{"compound": "gas-phase reaction SnH3I → SnH2I + H", "method": "a collision-limit estimate on r²SCAN-D4//PBE0-D3(BJ)", "remark": "not checked against measurements", "log10(k∞,max/s⁻¹) at 200 °C": -15.0, "log10(k∞,max/s⁻¹) at 300 °C": -9.4, "log10(k∞,max/s⁻¹) at 400 °C": -5.5}
{"compound": "amorphous In-Ga-Zn oxide (In:Ga:Zn = 1:2:1)", "system": "O atom (neighbours Ga at 1.85 Å (which has 4 O), Ga at 1.96 Å (5 O), Zn at 2.08 Å (5 O), In at 2.19 Å (5 O)), defect-free, quenched sample 2, 1 eV broadening, energy scale calibrated to ZnO's measured peak", "method": "r²SCAN with half a core hole", "remark": "such values missed their lab check; a learned potential made the glass", "E_onset (O K-edge, σ = 0.25 Mb) [eV]": 532.59, "O K-edge XAS intensity-weighted average energy (IWAE, 528–548 eV) [eV]": 539.36, "O K-edge XANES peak energy (peak 1 of 3) [eV]": 535.5, "O K-edge absorption peak energy (2nd of 3 peaks) [eV]": 537.3, "energy position of peak 3 of 3 in the O K-edge absorption spectrum [eV]": 541.9}